Task: estimate the r2SCAN+rVV10 result for the reaction OH(surface) + HBr(g) → Br(surface) + H2O(g) on rearranged form of amorphous InGaZnO4 with OH, after replacing 3.4 OH per nm² by Br (1.16 nm² cell) (remark: not checked against measurements; a rebuilt layer, which a real surface needn't reach; one patch of a glass that a learned potential made).
Answer: mean ΔE_rxn from zero up to this coverage -0.82 eV and interval-averaged reaction energy (coverage from 1.7/nm² to the current coverage) -0.68 eV

Task: estimate the r2SCAN+rVV10//rev-vdW-DF2 result for Al/Ir-terminated IrAl(110) with adsorbed CH2CCHCCH (remark: the same calculation in rev-vdW-DF2 missed its lab check on binding energies).
Answer: adsorption free energy in the harmonic approximation at 200 °C and 10 Pa -2.48 eV, adsorption free energy in the harmonic approximation at 300 °C and 10 Pa -2.15 eV and adsorption free energy in the harmonic approximation at 400 °C and 10 Pa -1.82 eV

Task: estimate the DFT (PBEsol) result for C at the (10-13)[1-210] symmetric tilt grain boundary in hcp Ru (1.5 solute atoms per nm²) (remark: the same calculation in r2SCAN missed its lab check).
Answer: most negative segregation energy among the sites, from the most stable site in bulk Ru (negative = attractive) -1.43 eV

Q: What does hybrid DFT (HSE06) give for the F–H complex (F_O–H_i) in monoclinic ZrO2 (P21/c) (charge +1, spin 1/2, on the O site with 3 Zr at a mean 2.09 Å, about C1 symmetry, nucleus: Zr with 7 O at 2.07 to 2.31 Å, 3.31 Å from the atom with the most spin) (remark: hardly checked against measurements for such a metal; this charge is never the stable one; the orbital term is left out, and may be large; the isotropic part lacks core polarization)?
A: The ⁹¹Zr anisotropic hyperfine coupling constant b (A∥ = a + 2b) is -1.60 MHz.

Task: estimate the DFT (r2SCAN) result for copper atom replacing ruthenium at the Σ3 [1-10](111) symmetric tilt grain boundary in RuAl of CsCl type (1 solute atom per 0.62 nm²) (remark: not checked against measurements; the fracture surfaces are metastable).
Answer: ΔW_sep per solute atom (Rice-Wang), solute at the most stable site of either fracture surface, negative for embrittlement -1.40 eV, ΔW_sep per unit area with the solute on its preferred fracture surface, at the most stable site -0.36 J m⁻² and E(solute at its most stable site on either fracture surface) − E(solute substituted in bulk RuAl) -1.23 eV

Q: What does ωB97X-D3(BJ) give for gaseous ZrF4(NHMe2) (name: (dimethylamine)tetrafluorozirconium)?
A: The Hirshfeld charge on Zr is 0.87 e, the Hirshfeld charge per F atom is -0.28 e and the Hirshfeld charge on the dimethylamine ligand is 0.27 e.

Task: estimate the optB88-vdW//r2SCAN+rVV10 result for the reaction OH* + nPrCOOH → C4H7O2* + H2O (nPrCOOH = butanoic acid) on amorphous SiO2 with 4.1 OH per nm² (1.45 nm² cell) (remark: r2SCAN+rVV10 missed its lab check on barriers; one patch of a glass that a learned potential made; the slab has a lower form).
Answer: activation energy E_a referenced to the adsorbed state 1.14 eV and ΔE_TS (vs. separated reactants) -0.35 eV

Q: What does hybrid DFT (HSE06) give for a substitutional fluorine impurity (F_O) in amorphous In-Ga-Zn-O of composition In:Ga:Zn = 2:3:1 (O site with bonds of 1.86 Å to Ga, 2.05 Å to Zn, and 2.10 and 2.30 Å to In before substitution) (remark: a learned potential made the glass; not checked against measurements; one site in one model)?
A: The (-1/+1) transition level below the conduction band is -1.13 eV.

Task: estimate the DFT (PBEsol) result for monoclinic (P21/c) Hf0.5Zr0.5O2 with Sr on 6.25% of the cation sites and compensating vacancies on 3.12% of the O sites (clamped to the polar phase's (001) plane at 0% biaxial strain, in its own lowest orientation, one quasi-random Hf15Zr15Sr2O62 cell) (remark: not checked against measurements).
Answer: shortest pseudocubic lattice parameter 5.040 Å, intermediate pseudocubic lattice parameter 5.266 Å and longest edge of the pseudocubic cell 5.297 Å

Task: estimate the ωB97M-V/SMD//B3LYP-D4 with no outer waters result for the aqueous conversion of [Cr(HPO4)(H2O)5]⁺ (octahedral, quartet, ligand bound by 1 phosphoryl O, protonated at phosphoryl O) to [Cr(HPO4)(H2O)4]⁺ (octahedral, quartet, ligand bound by 2 phosphoryl O, protonated at phosphoryl O) (balanced by liquid water; ligand, in any protonation state: phosphate) (remark: not checked against measurements).
Answer: ΔG° at 25 °C 1.4 kJ/mol

Q: What does rev-vdW-DF2//r2SCAN+rVV10 give for the reaction SiH3CH3(g) → SiH2CH3* + H* (dissociative adsorption) at the two atoms of one dimer (bare Si and bare Si) on clean Si(001)-2×1, strained by +1.5% in its plane (2.44 nm² cell) (remark: r2SCAN+rVV10 missed its lab check on barriers)?
A: The E_a (relative to the adsorbed state) is 0.28 eV, the relative energy of the transition state (zero = separated reactants) is -0.24 eV and the energy barrier of the reverse step is 1.91 eV.

Task: estimate the HSE06 on r2SCAN geometries result for an In atom (neighbours O at 2.07, 2.08, 2.13 and 2.23 Å; nearest metal In at 2.86 Å; 4.76 Å from the defect) at an O vacancy (charge +1; the missing O was bonded to 2 In and 2 Zn; nearest metals Zn at 2.1 Å, Zn at 2.2 Å, In at 2.3 Å, In at 2.6 Å and Zn at 3.3 Å) in amorphous In-Zn-O with In:Zn = 1:2 (remark: not checked against measurements; a learned potential made the glass; it may ionize in a larger cell; this method's Ga and In couplings were 30 to 70% too small in two measured radicals; the isotropic part lacks core polarization; this form is never the stable one in HSE06).
Answer: isotropic hyperfine interaction with the indium-115 nucleus 1834 MHz, ¹¹⁵In A-tensor principal value (smallest by absolute value) 1771 MHz, intermediate-magnitude principal value of the ¹¹⁵In hyperfine tensor 1777 MHz and largest-magnitude principal value of the ¹¹⁵In hyperfine tensor 1954 MHz

Q: What does ωB97M-V//r2SCAN+rVV10 give for the reaction HfCl* + 3 F* → Hf vacancy + HfF3Cl(g) at a top Hf atom (originally bonded to 6 F) on amorphous form of HfOF2 (1.39 nm² slab cell) (remark: not checked against measurements; one site of one small amorphous model)?
A: The ΔE_des of the etch product is 2.99 eV.

Task: estimate the DFT (r2SCAN) result for the interstitially B-doped Σ9 (114)[1-10] symmetric tilt GB of bcc W (0 K tensile test normal to the grain boundary with no lateral cell relaxation, one B atom for every 0.21 nm² of boundary, 34-site bicrystal model measuring 4.5 Å in its narrowest direction with a boundary every 13 Å) (remark: not checked against measurements; usually a few % past an instability).
Answer: theoretical tensile strength (peak normal stress) 45.7 GPa

Task: estimate the PBEsol (partly with r2SCAN force constants) + T-matrix and Boltzmann transport result for an Al-for-C substitution (AlC) in beta-SiC (net charge +3, 2 unpaired e⁻, Al relaxes off-site to a V-Al_i-like complex, 1E20 defects/cc, no scattering by free electrons or holes) (remark: the same calculation in r2SCAN missed its lab check on dopants that give free carriers; the defect's scattering is probably a little low; leaves out scattering by the defect's spin or reorientation; may not be converged in the phonon mesh; from a small supercell, whose images affect the defect strongly).
Answer: κ_lat at 300 K with the defect modeled as a pure force-constant perturbation 160 W m⁻¹ K⁻¹

Q: What does RPBE + a Boltzmann size-effect model give for L12 Rh3V (monocrystalline, zero surface specularity, mean over crystallographic orientations) (remark: not checked against measurements; its bulk resistivity comes from a calculation that missed its lab check)?
A: The electrical resistivity as a 5 nm thin film at 295 K is 21.2 μΩ-cm, the electrical resistivity as a 10 nm thin film at 295 K is 16.7 μΩ-cm, the electrical resistivity as a 20 nm thin film at 295 K is 14.3 μΩ-cm and the electrical resistivity as a 50 nm thin film at 295 K is 12.8 μΩ-cm.

Q: What does LAK on r2SCAN geometries give for an O atom (bonded to 1 In and 3 Zn; 3.01 Å from the defect) at an O vacancy (charge 0; the missing O was bonded to 1 In and 3 Zn; nearest metals In at 1.7 Å, Zn at 1.8 Å, Zn at 1.9 Å, Zn at 2.3 Å and Zn at 3.4 Å) in amorphous In-Zn-O with In:Zn = 1:3 (remark: such values missed their lab check; a learned potential made the glass)?
A: The nuclear quadrupole coupling constant C_Q of ¹⁷O is -2.14 MHz.

Task: estimate the r2SCAN+rVV10 result for polar orthorhombic Hf0.5Zr0.5O2 (space group 29) with cation-site Ca at 3.12% and compensating O vacancies on 1.56% of the O sublattice (ε = 0% (biaxial), (001) film, Zr16Hf15CaO63 SQS supercell, uniform P reversal, oxygen moving across the cation planes via a Pbcm structure) (remark: this method missed its lab check; real films switch at far lower fields).
Answer: theoretical intrinsic coercivity from the steepest slope of the polarization-reversal path, forward 16.9 MV/cm and E_c,int from the path's maximum slope, backward direction 16.9 MV/cm

Q: What does optB88-vdW//rev-vdW-DF2 give for the surface step RuF3(ads) → RuF2(ads) + F(ads) on CsCl-structured RuSi(110) with mixed Ru/Si termination (remark: the same calculation in rev-vdW-DF2 missed its lab check)?
A: The energy barrier for the surface reaction from the adsorbed initial state is 0.22 eV.

Q: What does harmonic transition-state theory on RPBE//rev-vdW-DF2 give for the reaction SiCH3* + H* → CH4* + Si* on Si-terminated MnP-type RhSi(011) (axes b < a < c)?
A: The log10 of the forward rate constant in s⁻¹ at 200 °C, per site at unit coverages is -7.4, the log10 of the forward rate constant in s⁻¹ at 300 °C, per site at unit coverages is -3.9, the log10 of the forward rate constant in s⁻¹ at 400 °C, per site at unit coverages is -1.4 and the common logarithm of the rate constant of the back reaction in s⁻¹ per site, at 300 °C and unit coverages is -5.3.

Task: estimate the r2SCAN + SOC result for LuSi (Cmcm) (remark: not checked against measurements).
Answer: ħ²ω_p² (Drude, E ∥ a) 5.98 eV², ħ²ω_p² (Drude, E ∥ b) 9.71 eV² and ħ²ω_p² (Drude, E ∥ c) 38.4 eV²

Task: estimate the r2SCAN+rVV10 result for the band of the antisymmetric Zn-F stretch of F bonded to two Zn (mixed with the antisymmetric Zn-O stretch of O bonded to four Zn; the lower in wavenumber of 2 such; 4 modes per cell) on fluorinated wurtzite ZnO(10-10), with 11.9 F per nm² (1.3 nm² per periodic cell) (remark: such values missed their lab check in r2SCAN+rVV10; less sure, as it couples to atoms that were held).
Answer: lower end of the band's harmonic frequency range 327 cm^-1 and highest harmonic frequency in the band 345 cm^-1

Task: estimate the PBE0-D3(BJ)//ωB97X-D3(BJ) result for the gas-phase dissociative ionization e⁻ + SiH2(NHMe2) → SiH2⁺ + HNMe2 + 2 e⁻ (remark: not checked against measurements).
Answer: thermodynamic threshold energy at 0 K 10.44 eV

Q: What does r2SCAN+rVV10 give for a rutile cell of 8 TiO2 formula units in which 1 Bi and 1 Ta occupy Ti sites (lowest-energy config. found, stress = 0, SG Cm) (remark: not checked against measurements)?
A: The average length of the bonds to bismuth is 2.262 Å, the min. Bi bond length is 2.214 Å, the effective coordination number (ECoN) of Bi is 6, the maximum Bi displacement from the ideal position is 0.01 Å, the average length of the bonds to titanium is 1.936 Å and the min. Ti bond length is 1.814 Å.

Q: What does HSE06 (partly with r2SCAN force constants) + T-matrix and Boltzmann transport give for Si on In's site in bixbyite In2O3 (Ia-3) (S6-symmetric In site, charge +1, no free-carrier scattering, 1e20 defects/cm³) (remark: the same calculation in r2SCAN missed its lab check on dopants that give free carriers; the defect's scattering is probably a little low)?
A: The lattice thermal conductivity at 300 K with a boundary scattering length of 20 nm is 3.53 W m⁻¹ K⁻¹, the lattice thermal conductivity at 300 K with a boundary scattering length of 100 nm is 5.76 W m⁻¹ K⁻¹ and the lattice thermal conductivity at 300 K with a boundary scattering length of 1000 nm is 9.53 W m⁻¹ K⁻¹.

Q: What does r2SCAN+rVV10 give for an MFM capacitor at V = 0 (film: Pca21 Hf0.5Zr0.5O2 (001), both electrodes: Al (110)) (8-cation-plane slab with ordered cations, fcc Al epitaxially strained to the slab, atomically abrupt contacts, no domain walls, zero of polarization at cubic fluorite) (remark: not checked against measurements; the electrode is strained by up to 6.9%; an electrode reconstructed)?
A: The out-of-plane electric field E_z inside the film (negative if antiparallel to P) is 1.7 MV/cm.

Task: estimate the ωB97M-V/SMD//B3LYP-D4 result for the second activated complex formed as water breaks the Si–O bond of Si(OH)2F-OSiH3 (a cluster mimicking SiO2) in an aqueous medium (3 further explicit waters, in pure water, associative path; at this point: H transfer).
Answer: Wiberg bond order (WBO) of the silicon–oxygen bond to the leaving group 0.64, intrinsic atomic orbital (IAO) charge on the Si center 1.92 e and intrinsic atomic orbital (IAO) charge of the departing oxygen -1.01 e

Task: estimate the DFT (r2SCAN) result for ruthenium atom replacing aluminum at the Σ3 [1-10](112) symmetric tilt grain boundary in NiAl of CsCl type (Al-site substitution, d = 3.6 Å from the GB plane, GB area per solute 0.80 nm²) (remark: not checked against measurements; a lower, rearranged form isn't counted).
Answer: solute binding energy relative to a substitutional site in bulk NiAl, negative if bound -0.04 eV

Q: What does rev-vdW-DF2 give for Mn_3 cluster supported on a WS2 monolayer (lowest total energy among the structures sampled, no cluster-surface reaction) (remark: the same calculation in r2SCAN+rVV10 missed its lab check; its magnetic state differs between methods)?
A: The E_b = [n E_adatom/slab − E_cluster/slab − (n − 1) E_slab]/n is 0.94 eV and the per-atom atomisation energy of the adsorbed cluster into gas-phase atoms, leaving the clean slab is 1.56 eV.

Task: estimate the DFT (r2SCAN) result for an O atom (bonded to 3 In and 1 Zn; to 2 In and 1 Zn without the defect; 2.61 Å from the defect) at interstitial H (charge -1; as H on metal; nearest metals In at 1.8 Å, Zn at 1.8 Å, In at 3.0 Å, Zn at 3.1 Å and Zn at 3.2 Å) in amorphous In-Ga-Zn oxide (In:Ga:Zn = 2:1:2) (remark: not checked against measurements; a learned potential made the glass; usually not the lowest form at this charge; without the cell's charged background, about 0.2 eV higher per unit of positive charge; with the core hole its sign may differ).
Answer: initial-state O 1s binding energy relative to the average for oxygen in the defect-free film -0.57 eV and defect-induced initial-state shift in the O 1s binding energy of the same atom -0.03 eV

Task: estimate the scalar-relativistic MP2 result for the Ni + Ge system (two neutral atoms in free space) (lowest potential curve found, separated-atom asymptote set to zero) (remark: not checked against measurements).
Answer: pair interaction energy at an interatomic distance of 0.25 Å 9280.3 eV, pair interaction energy at an interatomic distance of 0.7 Å 452.8 eV, pair interaction energy at an interatomic distance of 0.8 Å 268.3 eV, pair interaction energy at an interatomic distance of 0.9 Å 161.1 eV, pair interaction energy at an interatomic distance of 1.1 Å 54.78 eV and pair interaction energy at an interatomic distance of 1.2 Å 31.60 eV

Task: estimate the rev-vdW-DF2 on r2SCAN+rVV10 geometries result for single potassium adatom on suspended monolayer GaS without defects (remark: not checked against measurements).
Answer: penetration barrier through the sheet from the landing site 3.94 eV